First-principles data

Compound, Space group, Case, Method, Remark, Result
Ti₄AlSnC₂, "P6̄m2, hexagonal", "neutral Ti antisite on the Sn site, vs. pure elements, 32 atoms/cell", DFT-PBEsol, -, E_form 1.4 eV
In₃Ga₂Te₅(110) slab, "I4/mmm, tetragonal", 9.1 Å thin film, v2-sregTM, doubtful, "near-Fermi-level density of states (DOS, window half-width ≈ 0.2 eV) 0.420 states/eV per atom"
IrRhNi₂(100) slab, "I4̄m2, tetragonal", 7.2 Å thin film, r2SCAN+rVV10, -, "near-Fermi-level density of states (DOS, window half-width ≈ 0.2 eV) 1.518 states/eV per atom"
RuPt12Pd3, P4/mmm, -, DFT-PBEsol, -, a-axis length 3.893 Å; unit-cell edge length c 15.63 Å